First-principles data

| compound | case | functional | remark | log10 k (Eyring, per bond, k in s⁻¹, 80 °C, 1 M etchant) |
|---|---|---|---|---|
| Ge–O bond cleavage in Ge(OH)$_{3}$-OGe(OH)$_{3}$ (a cluster model of GeO$_{2}$) by OH⁻ in aqueous solution | plus 2 explicit H2O, etchant conc. 1 M, proceeding associatively | ωB97M-V/C-PCM//B3LYP-D4 | this method missed its lab check; the change with temperature is unreliable | 7.9 |